DFT results

DD-PBE0 on HSE06 geometries run on monoclinic HfO2 (No. 14), Ba-Nb pair (Ba_Hf–Nb_Hf), charge -2, spin 1/2, about C1 symmetry, nucleus: Hf with 7 O at 2.05 to 2.25 Å, 3.49 Å from the atom with the most spin finished: local spin population from Voronoi analysis = 0.002 electrons
DFT (r2SCAN) run on W at an Al site of the [-111] Σ7 (321) symmetric tilt grain boundary in NiAl with the CsCl structure, one solute atom per 0.92 nm² (remark: not checked against measurements) finished: segregation energy at the most stable site, relative to a substitutional site in bulk NiAl (negative = favorable segregation) = -0.44 eV